{"compound": "sinoite (disilicon dinitride oxide)", "system": "Si-site Sb, charge-state-specific ground-state geometry", "method": "HSE", "remark": "not checked against measurements", "(+1/0) thermodynamic transition level above the valence band edge [eV]": 3.16, "shift per unit pressure of the (+1/0) defect level measured from the valence band edge, ET − EV [meV/GPa]": 25, "d[EC − ε(+1/0)]/dP [meV/GPa]": 33}
{"compound": "wurtzite gallium nitride", "space_group": "#186", "system": "Au in an interstitial position, charge-state-specific ground-state geometry", "method": "DD-r2SCAN", "remark": "not checked against measurements", "(+1/0) thermodynamic transition level above the valence band edge [eV]": 3.42, "shift per unit pressure of the (+1/0) defect level measured from the valence band edge, ET − EV [meV/GPa]": 7, "d[EC − ε(+1/0)]/dP [meV/GPa]": 31}
{"compound": "Se substitutional at the Sn site of freestanding single-layer 1T-SnSe₂", "method": "dielectric-dependent range-separated hybrid r2SCAN", "remark": "one charge is never the lowest in HSE06 (negative U); an unsure charge correction; a charge is only barely stable; such values missed their lab check", "(+2/+1) thermodynamic transition level above the valence band edge [eV]": 0.62, "(+2/+1) thermodynamic transition level below the conduction band edge [eV]": 1.74, "ε(+2/+1) − E_vac [eV]": -6.42}
{"compound": "Se on Sn's site in free-standing monolayer SnSe (puckered)", "method": "dielectric-dependent range-separated hybrid r2SCAN", "remark": "the same atoms are lower as another defect; an unsure charge correction; such values missed their lab check", "(0/-2) thermodynamic transition level above the valence band edge [eV]": 0.84, "(0/-2) thermodynamic transition level below the conduction band edge [eV]": 1.35, "ε(0/-2) − E_vac [eV]": -4.24}